Simulation summary

We ran r2SCAN on Zr4Ga3Ge [Pmm2] and found that its unscreened plasma energy of free electrons is 3.90 eV, its least unscreened plasma energy over polarisations is 2.84 eV, its lowest plasmon is 16.25 eV, its sunlight absorbed by an opaque piece is 50 %, its daylight through a 10 nm film is 28 % and its width of hyperbolic range is 0.00 eV.
We ran r2SCAN on Sr$_3$PtZn [P2$_1$/m, monoclinic] and found that its unscreened plasma energy of free electrons is 3.16 eV, its least unscreened plasma energy over polarisations is 2.89 eV, its lowest plasmon is 7.51 eV, its plasmonic quality −ε1/ε2 at 633 nm is 0.64, its sunlight absorbed by an opaque piece is 44 % and its daylight through a 10 nm film is 53 %.
We ran r2SCAN on La$_2$Rh$_4$PtGe$_3$ [P-4m2, tetragonal] and found that its unscreened plasma energy of free electrons is 3.19 eV, its least unscreened plasma energy over polarisations is 1.70 eV, its lowest plasmon is 14.25 eV, its plasmonic quality −ε1/ε2 at 633 nm is 0.19, its sunlight absorbed by an opaque piece is 42 % and its daylight through a 10 nm film is 28 %.
When ScZr2Rh3 [P4/mmm] is calculated with r2SCAN, the unscreened plasma energy of free electrons is 5.61 eV, the least unscreened plasma energy over polarisations is 5.53 eV, the lowest plasmon is 11.27 eV, the plasmonic quality −ε1/ε2 at 633 nm is 0.23, the sunlight absorbed by an opaque piece is 41 % and the daylight through a 10 nm film is 42 %.
We ran r²SCAN+rVV10 on La2FeCo [R3m] and found that its unscreened plasma energy of free electrons is 2.94 eV, its least unscreened plasma energy over polarisations is 2.49 eV, its lowest plasmon is 10.52 eV, its sunlight absorbed by an opaque piece is 44 %, its daylight through a 10 nm film is 21 % and its width of hyperbolic range is 0.00 eV.
We ran r2SCAN on Sc$_2$Ni$_2$Ga$_3$ [C2/m, monoclinic] and found that its unscreened plasma energy of free electrons is 4.04 eV, its least unscreened plasma energy over polarisations is 2.81 eV, its lowest plasmon is 14.78 eV, its sunlight absorbed by an opaque piece is 42 %, its daylight through a 10 nm film is 28 % and its width of hyperbolic range is 0.00 eV.
We ran r2SCAN on Sc$_3$Pd$_2$Si$_4$ [C2/m, monoclinic] and found that its unscreened plasma energy of free electrons is 3.16 eV, its least unscreened plasma energy over polarisations is 2.22 eV, its lowest plasmon is 16.79 eV, its sunlight absorbed by an opaque piece is 47 %, its daylight through a 10 nm film is 25 % and its width of hyperbolic range is 0.00 eV.
We ran r2SCAN on Ta2RhCu [P4mm] and found that its unscreened plasma energy of free electrons is 3.76 eV, its least unscreened plasma energy over polarisations is 2.51 eV, its lowest plasmon is 17.26 eV, its sunlight absorbed by an opaque piece is 44 %, its daylight through a 10 nm film is 18 % and its width of hyperbolic range is 0.00 eV.
We ran r2SCAN on HfNb$_2$Mo$_2$ [Cmcm, orthorhombic] and found that its unscreened plasma energy of free electrons is 5.97 eV, its least unscreened plasma energy over polarisations is 4.96 eV, its lowest plasmon is 10.69 eV, its plasmonic quality −ε1/ε2 at 633 nm is 0.12, its sunlight absorbed by an opaque piece is 34 % and its daylight through a 10 nm film is 19 %.
We ran r2SCAN on C15 PrFe$_2$ and found that its unscreened plasma energy of free electrons is 3.21 eV, its lowest plasmon is 13.43 eV, its plasmonic quality −ε1/ε2 at 633 nm is 0.14, its sunlight absorbed by an opaque piece is 38 %, its daylight through a 10 nm film is 22 % and its mean interband ε2 from 800 to 2500 nm is 46.
When Ba$_3$Au$_4$ [Cmcm, orthorhombic] is calculated with r2SCAN, the unscreened plasma energy of free electrons is 2.85 eV, the least unscreened plasma energy over polarisations is 2.78 eV, the lowest plasmon is 7.80 eV, the plasmonic quality −ε1/ε2 at 633 nm is 0.31, the sunlight absorbed by an opaque piece is 48 % and the daylight through a 10 nm film is 40 %.
We ran r2SCAN on Zr$_3$Pt$_{12}$Ga [P4/mmm, tetragonal] and found that its unscreened plasma energy of free electrons is 2.51 eV, its least unscreened plasma energy over polarisations is 2.29 eV, its lowest plasmon is 13.05 eV, its sunlight absorbed by an opaque piece is 43 %, its daylight through a 10 nm film is 13 % and its width of hyperbolic range is 0.00 eV.